Computed values

Q: What does r²SCAN give for the tetragonal (P42/nmc) phase of Hf₀.₅Zr₀.₅O₂ doped with Mg on 3.12% of cation sites, with 1.56% of the O sites vacant for charge compensation (clamped to the polar phase's (111) plane at +2% biaxial strain, in its own lowest orientation, one quasi-random Zr16Hf15MgO63 cell) (remark: not checked against measurements; the tetragonal cell is distorted, and is tetragonal only on average)?
A: The shortest pseudocubic lattice parameter is 5.088 Å, the intermediate edge length of the pseudocubic cell is 5.126 Å and the max(a_pc, b_pc, c_pc) is 5.228 Å.

Task: estimate the scalar-relativistic r²SCAN result for an isolated pair of neutral Zn and Se atoms (lowest electronic state found, spin-unrestricted).
Answer: number of unpaired electrons (n_α − n_β) at r = 0.25 Å 2, number of unpaired electrons (n_α − n_β) at r = 0.3 Å 0.00, number of unpaired electrons (n_α − n_β) at r = 0.35 Å 0.00, number of unpaired electrons (n_α − n_β) at r = 0.4 Å 0.00, number of unpaired electrons (n_α − n_β) at r = 0.45 Å 4 and number of unpaired electrons (n_α − n_β) at r = 0.5 Å 2